Calculated properties

MACE-MPA-0 (machine-learned potential) run on MgAs4O8 [P-1, No. 2] finished: volume = 15.2 Å³/atom